Computed values

According to PET-MAD-S 1.6 (machine-learned potential), tetragonal Pb₃BeS₄ (space group #123) has a bulk modulus K of 32 GPa.

At the r2SCAN+D3(BJ) level, rhombohedral ZrTeBrI (space group #160) shows a harmonic mean of the directional hole effective masses of 0.969 mₑ.

According to DD-PBE0, Ca3MgTe4O16 (space group C2) has a calculated lowest direct bandgap of 4.386 eV.

At the PBE0 level, orthorhombic HfSiO₄ (space group #65) (on the lattice of TiSiO4) shows a calculated band gap Eg of 4.13 eV. Experiment gives unstrained HfSiO4 (amorphous) a band gap of 6.0 eV.